NpRh2Ge2 (space group I4/mmm), +4.5% uniaxial strain along [001] by PBEsol+SOC => density of states within about 0.2 eV of the Fermi level 1.473 states/eV per atom, largest spin moment on one atom 3.349 μB, largest orbital moment on one atom, in size 3.250 μB
MoSi2-type Ti2Pd (space group I4/mmm) by BEEF-vdW => density of states within about 0.2 eV of the Fermi level 0.695 states/eV per atom, mean Fermi velocity 3.838 10⁵ m/s